{"compound": "SrCo2GeN", "space_group": "Cmcm", "method": "r2SCAN meta-GGA", "log moment slope with log volume": 2.05, "hydrostatic bulk modulus [GPa]": 108}
{"compound": "Ba1 Co1 P1 Zn1", "space_group": "P4/nmm, #129", "method": "r2SCAN+rVV10", "log moment slope with log volume": 2.44, "hydrostatic bulk modulus [GPa]": 51.9}
{"compound": "La3Mg4Zn4", "space_group": "Immm", "method": "r2SCAN meta-GGA", "log moment slope with log volume": 5.06, "hydrostatic bulk modulus [GPa]": 45.7}
{"compound": "Co1 Ru1 Sc2", "space_group": "Fm-3m, #225", "method": "r2SCAN meta-GGA", "log moment slope with log volume": 2.82, "hydrostatic bulk modulus [GPa]": 115}
{"compound": "Ga1 Pt1 Ti1", "space_group": "P6_3/mmc, #194", "method": "r2SCAN meta-GGA", "log moment slope with log volume": 4.86, "hydrostatic bulk modulus [GPa]": 159}
{"compound": "Ir1 Ni1", "space_group": "Pmmn, #59", "method": "r2SCAN meta-GGA", "log moment slope with log volume": 6.70, "hydrostatic bulk modulus [GPa]": 274}
{"compound": "Al1 Co1 Pt1 Sc1", "space_group": "F-43m, #216", "method": "r2SCAN meta-GGA", "log moment slope with log volume": 0.96, "hydrostatic bulk modulus [GPa]": 150}
{"compound": "Mg1 Ni2 Pt9", "space_group": "P4/mmm, #123", "method": "r2SCAN meta-GGA", "log moment slope with log volume": 1.09, "hydrostatic bulk modulus [GPa]": 236}
{"compound": "ordered LaGe0.5Si0.5", "space_group": "C2/m, #12", "method": "r2SCAN meta-GGA", "log moment slope with log volume": 5.75, "hydrostatic bulk modulus [GPa]": 64.3}
{"compound": "Ni1 S8 V5", "space_group": "F-43m, #216", "method": "r2SCAN meta-GGA", "log moment slope with log volume": 1.12, "hydrostatic bulk modulus [GPa]": 93.0}
{"compound": "Fe1 Pd1 Te4", "space_group": "P2/m, #10", "method": "r2SCAN+rVV10", "log moment slope with log volume": 0.74, "hydrostatic bulk modulus [GPa]": 46.8}
{"compound": "Au1 Ba6 Pt2 Rh1", "space_group": "R3, #146", "method": "r2SCAN meta-GGA", "log moment slope with log volume": -2.32, "hydrostatic bulk modulus [GPa]": 25.8}
{"compound": "Fe2C", "space_group": "Pnnm", "method": "r2SCAN meta-GGA", "log moment slope with log volume": 0.68, "hydrostatic bulk modulus [GPa]": 238}
{"compound": "Sc6InS3", "space_group": "P21/m", "method": "r2SCAN meta-GGA", "log moment slope with log volume": 0.85, "hydrostatic bulk modulus [GPa]": 76.1}
{"compound": "CrMnGaC", "space_group": "P-3m1", "method": "r2SCAN meta-GGA", "log moment slope with log volume": 1.44, "hydrostatic bulk modulus [GPa]": 153}
{"compound": "Y6FeSb2", "space_group": "P-62m", "method": "r2SCAN+rVV10", "log moment slope with log volume": 1.09, "hydrostatic bulk modulus [GPa]": 62.7}
{"compound": "Co4 Ga1 Ge1 Mn2", "space_group": "R-3m, #166", "method": "r2SCAN meta-GGA", "log moment slope with log volume": 0.57, "hydrostatic bulk modulus [GPa]": 202}
{"compound": "Cr2 Mo3 V7", "space_group": "I4/mmm, #139", "method": "r2SCAN meta-GGA", "log moment slope with log volume": 9.16, "hydrostatic bulk modulus [GPa]": 165}
{"compound": "Cu1 Mg2 O6 W1", "space_group": "P2_1/c, #14", "method": "r2SCAN meta-GGA", "log moment slope with log volume": 0.14, "hydrostatic bulk modulus [GPa]": 110}
{"compound": "Cr2 Pd1 S4", "space_group": "Fd-3m, #227", "method": "r2SCAN meta-GGA", "log moment slope with log volume": 0.86, "hydrostatic bulk modulus [GPa]": 97.7}
{"compound": "Au1 Ni1 V6", "space_group": "Pm-3, #200", "method": "r2SCAN meta-GGA", "log moment slope with log volume": 4.67, "hydrostatic bulk modulus [GPa]": 174}
{"compound": "Ge2 Ti1 Zr2", "space_group": "P4/mbm, #127", "method": "r2SCAN meta-GGA", "log moment slope with log volume": 1.63, "hydrostatic bulk modulus [GPa]": 133}
{"compound": "Ba17 Sr12", "space_group": "R3m, #160", "method": "r2SCAN meta-GGA", "log moment slope with log volume": 0.18, "hydrostatic bulk modulus [GPa]": 9.2}
{"compound": "N2 S1 Sc6", "space_group": "C2/m, #12", "method": "r2SCAN meta-GGA", "log moment slope with log volume": 1.26, "hydrostatic bulk modulus [GPa]": 85.5}
{"compound": "EuPdIn", "space_group": "P-62m", "method": "r2SCAN meta-GGA", "log moment slope with log volume": 0.04, "hydrostatic bulk modulus [GPa]": 67.7}
{"compound": "ScMnFeSi2", "space_group": "I-4m2", "method": "r2SCAN meta-GGA", "log moment slope with log volume": 1.51, "hydrostatic bulk modulus [GPa]": 134}
{"compound": "Co1 Ir2 Mo1", "space_group": "Amm2, #38", "method": "r2SCAN meta-GGA", "log moment slope with log volume": 1.87, "hydrostatic bulk modulus [GPa]": 306}
{"compound": "Mo4 Ti1 V5", "space_group": "P4/mmm, #123", "method": "r2SCAN meta-GGA", "log moment slope with log volume": 7.63, "hydrostatic bulk modulus [GPa]": 195}
{"compound": "B2 Mn5 Si1", "space_group": "I4/mcm, #140", "method": "r2SCAN meta-GGA", "log moment slope with log volume": 1.67, "hydrostatic bulk modulus [GPa]": 164}
{"compound": "Au1 Mg2 Ni1", "space_group": "P4/mmm, #123", "method": "r2SCAN meta-GGA", "log moment slope with log volume": 4.72, "hydrostatic bulk modulus [GPa]": 92.8}
{"compound": "Sr2CaGaO", "space_group": "P4/mmm", "method": "r2SCAN+rVV10", "log moment slope with log volume": -0.05, "hydrostatic bulk modulus [GPa]": 47.0}
{"compound": "Fe2 Pt1 V1", "space_group": "P4/mmm, #123", "method": "r2SCAN meta-GGA", "log moment slope with log volume": 1.05, "hydrostatic bulk modulus [GPa]": 181}